First-principles data

Task: estimate the DFT (r2SCAN) result for ThRuGa2 (space group P21/m).
Answer: electrons per atom (filled shells, Ga 4s) 1.0, band centre from the Fermi level (filled shells, Ga 4s) -7.02 eV, electrons per atom (filled shells, Ga 4p) 2.0 and band centre from the Fermi level (filled shells, Ga 4p) -3.14 eV

Task: estimate the r²SCAN+U result for Ba2Co(OH)6 (space group P21/c).
Answer: electrons per atom (filled shells, H 1s) 0.3 and band centre from the valence band top (filled shells, H 1s) -5.85 eV

Task: estimate the r²SCAN+rVV10 result for Cs3SbAt (space group C2/m).
Answer: electrons per atom (filled shells, Cs 5p) 6.0, band centre from the valence band top (filled shells, Cs 5p) -10.30 eV, electrons per atom (filled shells, Sb 5s) 1.8, band centre from the valence band top (filled shells, Sb 5s) -7.89 eV, electrons per atom (filled shells, Sb 5p) 4.4 and band centre from the valence band top (filled shells, Sb 5p) -1.07 eV

Task: estimate the r²SCAN+rVV10 result for Ba4GeBr3 (space group P2/c).
Answer: electrons per atom (filled shells, Ba 5p) 5.9, band centre from the Fermi level (filled shells, Ba 5p) -14.78 eV, electrons per atom (filled shells, Ge 4s) 1.7, band centre from the Fermi level (filled shells, Ge 4s) -7.37 eV, electrons per atom (filled shells, Ge 4p) 4.4 and band centre from the Fermi level (filled shells, Ge 4p) -1.16 eV

Task: estimate the DFT (r2SCAN) result for Sr2Cu2O5 (space group Ima2).
Answer: electrons per atom (filled shells, Cu 3d) 9.0, band centre from the Fermi level (filled shells, Cu 3d) -3.17 eV, electrons per atom (filled shells, O 2p) 5.1 and band centre from the Fermi level (filled shells, O 2p) -2.51 eV

Task: estimate the DFT (r2SCAN) result for W2Rh3Zn (space group P4/mmm).
Answer: electrons per atom (filled shells, W 5d) 4.8, band centre from the Fermi level (filled shells, W 5d) -2.99 eV, electrons per atom (filled shells, Rh 4d) 8.3, band centre from the Fermi level (filled shells, Rh 4d) -3.00 eV, electrons per atom (filled shells, Zn 3d) 10 and band centre from the Fermi level (filled shells, Zn 3d) -7.11 eV

Task: estimate the DFT (r2SCAN) result for Au2TaAl (space group P4mm).
Answer: electrons per atom (filled shells, Au 5d) 9.6, band centre from the Fermi level (filled shells, Au 5d) -5.27 eV, electrons per atom (filled shells, Ta 5d) 4.2, band centre from the Fermi level (filled shells, Ta 5d) -2.57 eV, electrons per atom (filled shells, Al 3p) 2.3 and band centre from the Fermi level (filled shells, Al 3p) -4.50 eV

Task: estimate the DFT (r2SCAN) result for Fe3Pd13 (space group Amm2).
Answer: electrons per atom (filled shells, Fe 3d) 6.3, band centre from the Fermi level (filled shells, Fe 3d) -4.06 eV, electrons per atom (filled shells, Pd 4d) 9.3 and band centre from the Fermi level (filled shells, Pd 4d) -2.82 eV

Q: What does DFT (r2SCAN) give for CaPdAg (space group Imma)?
A: The electrons per atom (filled shells, Pd 4d) is 9.6, the band centre from the Fermi level (filled shells, Pd 4d) is -2.72 eV, the electrons per atom (filled shells, Ag 4d) is 9.9 and the band centre from the Fermi level (filled shells, Ag 4d) is -5.15 eV.

Q: What does r²SCAN+rVV10 give for Li3(TeO3)(OH) (space group P21/m)?
A: The electrons per atom (filled shells, O 2p) is 5.2 and the band centre from the valence band top (filled shells, O 2p) is -2.13 eV.

Task: estimate the r²SCAN+rVV10 result for Cs2RbIrCl6 (space group Fm-3m).
Answer: electrons per atom (filled shells, Cl 3p) 5.6 and band centre from the valence band top (filled shells, Cl 3p) -2.85 eV

Task: estimate the DFT (r2SCAN) result for Sc2Mg2Ag2AuTl (space group P-4m2).
Answer: electrons per atom (filled shells, Sc 3d) 2.0, band centre from the Fermi level (filled shells, Sc 3d) -1.84 eV, electrons per atom (filled shells, Ag 4d) 9.8, band centre from the Fermi level (filled shells, Ag 4d) -5.24 eV, electrons per atom (filled shells, Au 5d) 9.7 and band centre from the Fermi level (filled shells, Au 5d) -5.01 eV

Task: estimate the DFT (r2SCAN) result for HoNiGa (space group Pnma).
Answer: electrons per atom (filled shells, Ga 4p) 2.4 and band centre from the Fermi level (filled shells, Ga 4p) -2.48 eV

Q: What does DFT (r2SCAN) give for Ca3Rh4In4 (space group I-43m)?
A: The electrons per atom (filled shells, Rh 4d) is 8.5, the band centre from the Fermi level (filled shells, Rh 4d) is -2.25 eV, the electrons per atom (filled shells, In 5s) is 1.4, the band centre from the Fermi level (filled shells, In 5s) is -5.71 eV, the electrons per atom (filled shells, In 5p) is 2.4 and the band centre from the Fermi level (filled shells, In 5p) is -2.29 eV.

Q: What does DFT (r2SCAN) give for Li5Au2Tl (space group I4/mmm)?
A: The electrons per atom (filled shells, Au 5d) is 9.8, the band centre from the Fermi level (filled shells, Au 5d) is -4.48 eV, the electrons per atom (filled shells, Tl 6s) is 1.6, the band centre from the Fermi level (filled shells, Tl 6s) is -6.57 eV, the electrons per atom (filled shells, Tl 6p) is 2.8 and the band centre from the Fermi level (filled shells, Tl 6p) is -1.32 eV.

Q: What does r²SCAN+U give for CuMg14ZnO16 (space group Pmmm)?
A: The electrons per atom (filled shells, Cu 3d) is 9.2, the band centre from the valence band top (filled shells, Cu 3d) is -3.86 eV, the electrons per atom (filled shells, Zn 3d) is 9.9, the band centre from the valence band top (filled shells, Zn 3d) is -5.02 eV, the electrons per atom (filled shells, O 2p) is 5.5 and the band centre from the valence band top (filled shells, O 2p) is -2.94 eV.